Computed values

| crystal | symmetry | case | functional | remark | result |
|---|---|---|---|---|---|
| free-standing HfO$_{2}$ slab (parent phase: polar orthorhombic Pca21, orientation: (001), cation layers: 6) | - | polar axis ∥ c, NH$_{3}$ coverage of 1 per 26 Å² cell on each face, face signs from as-cut P | r2SCAN+rVV10 | not checked against measurements | energy of the parent bulk crystal relative to the bulk monoclinic (P21/c) phase 44.8 meV per cation |
| SiMe3(OEt) adsorbed on α-cristobalite SiO2(101) with 2.4 OSiMe3 and 2.4 OH per nm² | - | non-dissociative adsorption, θ = 0.61 nm⁻² | r2SCAN+rVV10 | distant slab atoms move, so it may depend on the cell's size; one of several forms of this termination | shortest H···O hydrogen-bond distance (surface O-H donor) 1.93 Å; largest Si-O bond length change, adsorbed minus free molecule 0.021 Å; largest C-O bond length change, adsorbed minus free molecule 0.010 Å |
| decomposition of adsorbed Al(acac)I2 to adsorbed AlI$_{2}$ and an adsorbed acetylacetonate ligand on the Al/Co-terminated (110) surface of CoAl | - | acac: acetylacetonate | r2SCAN+rVV10//rev-vdW-DF2 | the same calculation in rev-vdW-DF2 missed its lab check; the program warned about an electronic state; the barrier may be far too high, as the path may not begin at the reactant's lowest pose; the slab's lower magnetic state isn't used | apparent activation energy relative to the gas-phase reactant -2.12 eV |
| rutile MgF2 | P42/mnm | Sb on Mg's site | G0W0@r2SCAN + r2SCAN relaxation energies | an unsure finite-size correction; the host's gap may be too narrow; not converged with the cell's size; not checked against measurements | ε(3+/2+) − E$_{v}$ 3.61 eV; ε(2+/+) − E$_{v}$ 3.55 eV; ε(2-/3-) − E$_{v}$ 10.97 eV |
| an isolated pair of neutral Al and Ir atoms | - | lowest electronic state found, classical scattering by the repulsive part of the potential, by centre-of-mass energy | scalar-relativistic Hartree-Fock | not checked against measurements | transport cross section at 100 eV 3.90 Å²; transport cross section at 300 eV 2.40 Å²; transport cross section at 1000 eV 1.25 Å²; transport cross section at 3000 eV 0.630 Å² |
| Al$_{2}$O$_{3}$(1-102) (α phase, hydroxylated, terminal OH: 4.1 nm⁻², bridging OH: 4.1 nm⁻²) | - | surface Al atom (bonded to 5 O, and to Cl of the adsorbate; 1.7 Å below the adsorbate-free surface's top heavy atom; one of 2 alike) beside the adsorbed product of the step O-H* + HfCl4 → O-HfCl3* + HCl, surface coverage 0.82 nm⁻² | PBEsol ΔSCF on r2SCAN+rVV10 geometries | its lab check passed, but had no case like this; the product may have lower forms | Al 2p3/2 core-level shift with respect to the substrate line 0.14 eV |
| amorphous Ga-Zn oxide (Ga:Zn = 5:1) | - | O atom (bonded to 3 Ga and 1 Zn; 3.56 Å from the defect) at interstitial H (charge +1; as a hydroxyl; nearest metals Ga at 2.4 Å, Zn at 2.4 Å, Ga at 2.6 Å, Ga at 3.1 Å and Ga at 3.2 Å) | LAK on r2SCAN geometries | such values missed their lab check; a learned potential made the glass | ¹⁷O QCC (C_Q) 3.68 MHz |
| Si$_{2}$H$_{6}$ on I/Mo(110) at an I precoverage of 6.2 atoms/nm² | - | supercell area of 1.12 nm² | rev-vdW-DF2 | this method missed its lab check on clean surfaces; it may split as it lands | adsorption energy E$_{ads}$ (negative = bound) -0.32 eV |
| m-ZrO$_{2}$(-111) hydroxylated with 4.5 bridging OH nm⁻² | - | reaction O-H* + Hf(OtBu)4 → O-Hf(OtBu)3* + tBuOH (Hf(OtBu)4 = tetrakis(tert-butoxo)hafnium), in-plane cell area 1.33 nm², pressure of the gas 10 Pa | transition-state theory on optB88-vdW//r2SCAN+rVV10 | r2SCAN+rVV10 missed its lab check on sticking probabilities | decadic logarithm of the reverse reaction rate constant, k in s⁻¹, at 250 °C 12.9; log10 of the reaction probability at 250 °C 0.0 |
| adsorbed cyclo[C(C(C)(CH$_{3}$))CCC(CH)CHCH] on the Ru(0001) surface | - | - | optB88-vdW//rev-vdW-DF2 | the same calculation in rev-vdW-DF2 missed its lab check | formation energy relative to CH$_{4}$(g) and H$_{2}$(g) 10.05 eV |
| asymmetric CSL boundary of fcc Ir with an O interstitial, Σ75, 52.2°, (3 -4 0)/(2 -11 10) | - | rank 2 among 132 sites, lowest MLIP energy first, solute density 0.9 nm⁻² | PBEsol | not checked against measurements | segregation energy relative to the most stable bulk Ir site (negative = bound) -2.18 eV |
| the reaction AlH(CH3)2Cl* → AlH(CH3)2* + Cl* on Al-terminated Al3Ta(110) | - | - | optB88-vdW//rev-vdW-DF2 | this method puts whole depositions too far uphill | reaction energy with each species adsorbed separately -0.03 eV |